Calculated properties

r2SCAN predicts that B2SbAs (P-4m2) has a B_0 of 119 GPa.

r2SCAN gives ordered Mg0.75Zn0.25O (P2/m) a B_0 of 173 GPa.

PET-MAD-S 1.6 (machine-learned potential) gives HfTa3Si4 (Pm) a B_0 of 189 GPa.

PET-OMat-S (machine-learned potential) predicts that NbW6 (Fmmm) has a B_0 of 275 GPa.

PET-MAD-S 1.6 (machine-learned potential) predicts that cubic Cl6Cs2NaSb has a B_0 of 21 GPa.

SevenNet-0 (machine-learned potential) predicts that ordered K0.5Li0.5TaO3 (Cmmm) has a B_0 of 136 GPa.

PBEsol gives SSnTe (F-43m) (same cell size and shape as MoSTe) a B_0 of 107 GPa.

MACE-MPA-0 (machine-learned potential) gives LiO2Sc (P-6m2) a B_0 of 110 GPa.

Stillinger-Weber (force field) predicts that ordered Hg0.25Zn0.75S (P3m1) has a B_0 of 83 GPa.

MACE-MPA-0+D3(BJ) (machine-learned potential) predicts that Br2GeLa2 (R-3m) has a B_0 of 20 GPa.

SevenNet-0 (machine-learned potential) gives Al8C3Si3 (C2/m) (remark: doubtful: it relaxed to a cell whose proportions differ from the given one's by over 8%) a B_0 of 83 GPa.

SevenNet-0 (machine-learned potential) gives pyrite-type PdS2 (Pa-3) (remark: doubtful: the cell is unstable against strain in DFT) a B_0 of 96 GPa.

MACE-MPA-0 (machine-learned potential) predicts that Co2AlSb (Pmn21) has a B_0 of 135 GPa.

LDA gives C2Na2Pd (P-3m1) a B_0 of 55 GPa.

PBE predicts that GeO6S2 (P2_1/c) has a B_0 of 43 GPa.

PET-OMat-S (machine-learned potential) gives ordered Hf1.5Ti1.5Al3C5 (P-3m1) a B_0 of 196 GPa.

PET-OMAD-S (machine-learned potential) predicts that BCHf2 (R-3m) has a B_0 of 199 GPa.

MEAM (force field) predicts that CoMnNi6 (Pmm2) has a B_0 of 187 GPa.

SevenNet-l3i5 (machine-learned potential) predicts that IrPtSi2 (P2_1/m) has a B_0 of 178 GPa.

GFN1-xTB (tight binding) gives Zr3TaS8 (P2/m) (remark: doubtful: it relaxed to a cell whose proportions differ from the given one's by over 8%) a B_0 of 45 GPa.

MACE-MPA-0+D3(BJ) (machine-learned potential) predicts that Al2BaO6Ti (P4/mmm) has a B_0 of 183 GPa.

PBE predicts that SeTl (P6_3/mmc) (initially NiAs-type) has a B_0 of 40 GPa. Measurements on SeTl (SeTl type (SeTl I), I4/mcm) find a bulk modulus of 26.8 GPa (polycrystal, 298 K, high-pressure X-ray diffraction).

PBEsol predicts that WSnS4 (Imma) has a B_0 of 33 GPa.

PBE gives ordered In0.4Ga0.6P (C2) (same cell size and shape as In2Ga3As5) a B_0 of 37 GPa.